Computed values

Formula, Case, Theory, Remark, Result
polar orthorhombic (Pca21) HfO2 with Ca on 6.25% of the cation sites and compensating vacancies on 3.12% of the O sites, "stress-free, one quasi-random Hf30Ca2O62 cell", r2SCAN+rVV10, -, cell volume per cation 33.46 Å^3; mean anion polar displacement (fluorite reference) 0.268 angstrom
low-density amorphous InGaZnO₄ (5.24 g/cm³), "O atom (bonded to 3 In and 1 Zn; 3.16 Å from the defect) at an O vacancy holding two H (charge 0; as two H on metals; the missing O was bonded to 1 In, 1 Ga and 1 Zn; nearest metals Ga at 1.7 Å, Zn at 1.8 Å, In at 2.7 Å, Zn at 2.8 Å and In at 3.5 Å)", LAK on r2SCAN geometries, such values missed their lab check; a learned potential made the glass, electric quadrupole coupling constant C_Q of the O-17 nucleus 3.05 MHz
"Ge(100)-(2×1):OH,H with one OH and one H per dimer and the OH groups aligned along one side of the row", "reaction O-H* + WF6 → O-WF5* + HF (first ligand exchange), lateral cell area of 1.28 nm²", transition-state theory on HSE06-D3(BJ)//r2SCAN+rVV10, r2SCAN+rVV10 missed its lab check on barriers, "log₁₀ of the first-order rate constant for reaction from the adsorbed state, in s⁻¹, at 300 °C 6.9; log₁₀ of the first-order rate constant for reaction from the adsorbed state, in s⁻¹, at 400 °C 7.8"
wet-etch step in which H₃PO₄ in water breaks the Ge-Si bond of the SiGe cluster model Ge(SiH₃)(OH)₂-SiH₃, "3 more waters included explicitly, 1 mol dm⁻³ etchant, proceeds directly with no adduct", PBE0-D3(BJ)/SMD//B3LYP-D4, this method missed its lab check; ωB97M-V's barriers for Ge and SiGe are far above those from measured etch rates, "free energy of activation ΔG_act (25 °C, max. rise from reactants or any prior minimum) 149.5 kJ/mol; log₁₀(k_TST/s⁻¹) per bond (25 °C, [etchant] = 1 M) -13.4"